Simulation summary

Compound, Case, Theory, Remark, Migration energy Em (deepest site to the peak of the lowest-barrier path across the glass) [eV]
a-La2Si2O7, "one Ne atom, at one cell's bottleneck, in a ring of 3 La, 1 Si and 4 O atoms, centred 1.3 Å from the nearest atom of the undisturbed glass, closest contact Ne to O 2.42 Å", r2SCAN+rVV10, not checked against measurements; a learned potential made the glass; bonds of the glass change; a structure isn't fully relaxed, 1.56
amorphous SiO_x (x = 1.5) in a supercell of composition Si44O66, "one N2 molecule, at one cell's bottleneck, in a ring of 7 Si and 7 O atoms, centred 2.27 Å from the nearest atom of the undisturbed glass, closest contact N to O 2.54 Å", r2SCAN on r2SCAN+rVV10 geometries, "not checked against measurements; the glass is a bond-switching model; a lower site may be missing; the top is approximate, as no saddle converged", 1.25